When Mo4S3Se4Te [Cm, #8] is calculated with PBE+D3(BJ), the formation energy is -0.73 eV atom⁻¹.

When LuIn2Bi2As (lutetium indium bismuth arsenide) [P-6m2, #187] is calculated with DFT (PBE), the density of states within about 0.2 eV of the Fermi energy is 0.053 states/eV per atom.

We ran DFT (PBEsol) on Si2CGe [P3m1, #156] (+2.4% uniaxial strain along [11-20]) and found that its average volume per atom is 15.2 Å3/atom.

We ran DFT-LDA on Y5Ga2N7 [R3m] (on the lattice of In5Ga2N7) and found that its average electron effective mass is 0.23 m₀.

We ran r2SCAN meta-GGA on HfZr2N3 (hafnium zirconium nitride) [P-3m1, #164] and found that its average volume per atom is 11.9 Å3/atom.

We ran r2SCAN meta-GGA on CoMgCr4O8 (cobalt magnesium chromium oxide) [F-43m, #216] (remark: not the ground state) and found that its average volume per atom is 10.4 Å3/atom.

When Sr2TiMnO6 (strontium titanium manganese oxide) [Fm-3m, #225] is calculated with DFT-LDA (remark: not the ground state), the magnetic moment per atom is 0.30 μB per atom.

We ran DFT (PBEsol) on InCu3O2 (indium copper oxide) [R-3m, #166] (+3.6% biaxial strain in the (0001) plane, other dimensions held) and found that its lowest q = 0 optical phonon frequency ν_opt (minus sign if imaginary) is 33.90 cm⁻¹.